DFT results

With a mean-field microkinetic model on optB88-vdW//rev-vdW-DF2 (worse than guessing on published processes), we obtain for ruthenium thermal ALD on Ru(0001), precursor RuOF4, second reactant HI, third reactant H2 (doses: 10 Pa for 2 s then 100 Pa for 10 s then 100 Pa for 10 s, with 5 s purges) (remark: this model missed its lab check; depends on steps whose barriers are unknown; the window has gaps; near this end, the cycles swing, perhaps falsely, and their mean is taken) a lowest temperature of the ALD window (scanned from 50 to 400 °C) of 100 °C.
With a mean-field microkinetic model on rev-vdW-DF2 (worse than guessing on published processes), we obtain for the Rh(acac)(CO)2/H2 thermal ALD process for Rh on Rh(211) (doses: 10 Pa for 2 s then 100 Pa for 10 s, with 5 s purges, acac: acetylacetonate) (remark: this model missed its lab check; every site acts as a step edge in the model; the precursor already loosens a ligand as it lands; the model has no sink for the precursor's carbon, so any that stays limits growth; saturation is unsure, as dense layers rebuild the surface; the precursor may go on decomposing, so the real window may end far lower; the film may be impure) a lowest temperature of the ALD window (scanned from 50 to 400 °C) of 150 °C.
With a mean-field microkinetic model on rev-vdW-DF2 (worse than guessing on published processes), we obtain for the AB-type thermal ALD process for Ir on Ir(211) (A = Ir(C2H4)2Cp, B = O3) (doses: 10 Pa for 2 s then 100 Pa for 10 s, with 5 s purges) (remark: this model missed its lab check; every site acts as a step edge in the model; the precursor already loosens a ligand as it lands; the model has no sink for the precursor's carbon, so any that stays limits growth; saturation is unsure, as dense layers rebuild the surface; rests on which adsorbates are assumed to crowd each other; the precursor may go on decomposing, so the real window may end far lower; the film may be impure) a lowest temperature of the ALD window (scanned from 50 to 400 °C) of 275 °C.